Calculated properties

| crystal | symmetry | method | density [g/cm³] | energy above competing phases [meV/atom] | cohesive energy [eV/atom] | states at Fermi level [per eV per atom] |
|---|---|---|---|---|---|---|
| Sn6Ni7Zr6 | C222 | r2SCAN | 7.97 | 42 | 5.21 | 0.22 |